Computed values

RuRh7 (Fm-3m), same cell size and shape as RuPt7 by DFT (r2SCAN) (remark: doubtful) → density of states within about 0.2 eV of the Fermi level 1.474 states/eV per atom
InZnGa6 (P4/mmm) by vdW-DF3-opt1 → density of states within about 0.2 eV of the Fermi level 0.358 states/eV per atom
NbCdGa2 (P4/mmm), same cell size and shape as HfCdGa2 by hybrid DFT (HSE06) → density of states within about 0.2 eV of the Fermi level 0.463 states/eV per atom, mean Fermi velocity 5.477 10⁵ m/s
ScGa3Se2Te4 (R3m), on the lattice of ScSb3Se2Te4 by rVV10 → density of states within about 0.2 eV of the Fermi level 0.522 states/eV per atom